First-principles data

Compound & Symmetry & System & Functional & Remark & Ionization energy [eV] \\
\hline
monoclinic HfZrS2Se2 & Cm & two-dimensional crystal, 3 ML & vdW-DF3-opt2 & - & 6.02 \\
TaWO4 & - & slab model of the (100) surface, ~8 Å slab cut parallel to {001} of the tetragonal parent structure, with Ru occupying the outermost Ta sites & DFT (r2SCAN) & - & 3.84 \\
Ruddlesden–Popper potassium tetrafluoronickelate(II) & - & (001) face, d_slab = 6.5 Å & hybrid DFT (HSE06) & not the ground state & 5.92 \\
ZrSnSSe3 & Pmn21 & sheet, 1 layer & HSE06+D3(BJ) & doubtful: this k-mesh is coarse for a metal & 6.49 \\
RbAgO2 & Cmcm & (100) surface, 9.3 Å film & DFT (PBEsol) & - & 3.84 \\
Sr2TaN3 & C2/c & (001) surface, 18.7 Å film & DFT (r2SCAN) & - & 4.10 \\
tetragonal Cs2MoOBr5 & I4mm & (100) face, d_slab = 7.5 Å & r2SCAN+D3(BJ) & - & 6.00 \\
Ca2SnTe3 & P-3m1 & (11-20) surface, 11.1 Å film & DFT (LDA) & - & 4.34 \\
NiAs-type magnesium selenide & P6_3/mmc & (11-20) face, d_slab = 11.5 Å & DFT (LDA) & - & 6.03 \\
AsSe2 & - & neutral selenium-site vacancy (VSe) (next to 1 As) in a sheet, periodic cell with 30 atoms & mBEEF & doubtful & 5.46 \\
germanium monosulfide & - & two-dimensional crystal & hybrid DFT (HSE06) & doubtful & 7.07 \\
monoclinic Mg3Se2Te & Cc & (010) face, d_slab = 13.0 Å & DFT (PBEsol) & - & 6.12 \\
monoclinic ScCuSSe & C2/m & (100) face, d_slab = 6.2 Å & r2SCAN+D3(BJ) & - & 4.79 \\
tetragonal Pb4Se3Te & P4/mmm & (110) face, d_slab = 6.2 Å & hybrid DFT (HSE06) & - & 4.68 \\
monoclinic Mn2GeBr6 & C2/m & two-dimensional crystal, number of layers: 1 & rVV10 & - & 6.15 \\
KHS & R3m & (11-20) surface, 9.8 Å film & DFT (r2SCAN) & - & 5.07 \\
DyVO4 & I41/a & (001) surface, 5.6 Å film & DFT (PBEsol) & - & 5.74 \\
Na4InBr5 & - & (100) film, about 14 Å thick ({310} on the underlying cubic axes), with Li for the outermost Na & DFT (r2SCAN) & - & 4.56 \\
fluorite-type uranium dinitride & - & (111) face, d_slab = 9.0 Å & mTASK & - & 5.12 \\
orthorhombic CdHg2S3 & Imm2 & (100) face, d_slab = 12.4 Å & DFT (r2SCAN) & - & 5.93 \\
trigonal Cd3S2Te & P3m1 & (11-20) face, d_slab = 10.7 Å & DFT (PBEsol) & - & 5.43 \\
MgSn2As2 & - & (11-20) film, about 8 Å thick (on the ordered crystal's own axes) & DFT (r2SCAN) & - & 4.74 \\
monoclinic Cd2HgSeTe2 & Cm & (010) face, d_slab = 4.5 Å & DFT (r2SCAN) & - & 5.58 \\
orthorhombic MgVO3 & Cmcm & (110) face, d_slab = 18.6 Å & hybrid DFT (HSE06) & - & 5.73 \\